At the LAK on r2SCAN geometries level, a Ga atom (bonded to 4 O; 2.23 Å from the defect) at interstitial H (charge -1; as H on metal; nearest metals Ga at 1.5 Å, Ga at 2.2 Å, Ga at 2.6 Å, Ga at 3.2 Å and Ga at 3.3 Å) in a-InGaO (In:Ga = 1:5) (remark: such values missed their lab check; a learned potential made the glass; usually not the lowest form at this charge) shows a quadrupole coupling C_Q of ⁷¹Ga of -17.0 MHz.

At the DD-PBE0 on HSE06 geometries level, the Si(Y)-Al(Y) complex in cubic O3Y2 (space group Ia-3, cubic) (charge 0, spin 1/2, on the Y site with 6 O at a mean 2.28 Å and the Y site with 6 O at a mean 2.28 Å, about C1 symmetry, nucleus: O with 4 Y at 2.23 to 2.29 Å, 4.26 Å from the atom with the most spin) (remark: this charge is never the stable one) shows an isotropic ¹⁷O hyperfine coupling a of -17.7 MHz, an axial ¹⁷O hyperfine coupling b (A∥ = a + 2b) of -3.44 MHz, a quadrupole coupling eQVzz/h of ¹⁷O of -1.03 MHz and a net spin on the atom (in its Voronoi cell) of 0.067 electrons.

At the r2SCAN+rVV10 level, the reaction La-O + HBr → La-Br + H-O of one molecule with one La-O bond in amorphous La2O3 (at one 2.48 Å bond picked as typical, with the attacked La bonded to 7 O, and the leaving O to 4 La at angles of 93°, 98° and 103° to the bond) (remark: a learned potential made the glass; other bonds change too; the molecule falls apart with no barrier; the attacked bond doesn't fully break; includes a lasting rearrangement of the glass) shows a zero-point correction to the reaction energy (from the free gas and the empty glass) of 0.16 eV.

According to binary-encounter-Bethe (BEB) theory on G0W0 levels//ωB97X-D3(BJ), gaseous SbOCl (name: chlorooxoantimony) (remark: not checked against measurements) has an electron energy at the peak of the ionization cross section of 70 eV.